Computed values

We ran DD-PBE0 on HSE06 geometries on the complex formed by Ga-site Zr and Ga-site Ca in beta-gallium oxide (space group C2/m) (charge +1, spin 1/2, on the Ga site with 6 O at a mean 2.00 Å and the Ga site with 6 O at a mean 2.00 Å, about C1 symmetry, nucleus: Ca with 6 O at 2.15 to 2.31 Å, part of the defect, 2.29 Å from the atom with the most spin) and found that its quadrupole coupling constant e²qQ/h of ⁴³Ca is -3.58 MHz and its Voronoi spin population of the atom is -0.001 electrons.
When the complex formed by O-site F and Hf-site Ca in monoclinic hafnium oxide (charge 0, spin 1/2, on the O site with 3 Hf at a mean 2.08 Å, about C1 symmetry, nucleus: Ca with 1 F at 2.23 Å and 6 O at 2.25 to 2.38 Å, part of the defect, 2.35 Å from the atom with the most spin) is calculated with DD-PBE0 on HSE06 geometries (remark: this charge is never the stable one; the sign means little, as η is near 1), the quadrupole coupling constant e²qQ/h of ⁴³Ca is 3.36 MHz.